Calculated properties

orthorhombic BaRhZn₃ in Imma
functional: r2SCAN
imaginary part of the interband dielectric function at 0.5 eV: 34
imaginary part of the interband dielectric function at 0.75 eV: 25
imaginary part of the interband dielectric function at 1 eV: 19
imaginary part of the interband dielectric function at 1.25 eV: 12
imaginary part of the interband dielectric function at 1.5 eV: 11
imaginary part of the interband dielectric function at 2 eV: 13

tetragonal CaCd₄F₁₀ in I4/mmm
functional: r2SCAN
effective mass of conduction electrons within the a–b plane: 0.44 m_0
conduction-band effective mass along c: 0.72 m_0

cubic Cu₄HoIn in F4̄3m
functional: r2SCAN
imaginary part of the interband dielectric function at 3 eV: 13
imaginary part of the interband dielectric function at 5 eV: 7.6

monoclinic Cl₆FeHf in C2/c
functional: r²SCAN+U+rVV10
electric field gradient Vzz at Fe: 20.0 ×10²¹ V/m²
Fe-site field-gradient asymmetry parameter: 0.08
electric field gradient Vzz at Hf: 1.95 ×10²¹ V/m²
Hf-site field-gradient asymmetry parameter: 0.06
magnitude of the Hf quadrupole coupling constant: 159 MHz
highest nuclear quadrupole resonance frequency of hafnium: 34.1 MHz

orthorhombic Ca₃Cu₂Pd₃ in Cmcm
functional: r2SCAN
calculated energy band gap: 0.00 eV

tetragonal Ag₃AlGe₄Sr₂ in P4̄m2
functional: r2SCAN
imaginary part of the interband dielectric function at 3 eV: 15
imaginary part of the interband dielectric function at 5 eV: 6.7

trigonal O₈RbSe₂Y in P3̄m1
functional: r²SCAN shifted to the HSE06 gap
no(589 nm): 1.60
index of refraction along c at a wavelength of 589 nm: 1.63

FePaOsO6 in C2/c
functional: r²SCAN+U shifted to the HSE06 gap
calculated energy difference ΔE (absorption onset minus band gap): 1.66 eV
threshold energy for direct absorption of 10 per micrometer: 2.85 eV
589 nm absorption coefficient due to k-conserving transitions: 0.00 per μm
photovoltaic efficiency limit of a 0.5 μm film from direct optical transitions: 2.7 %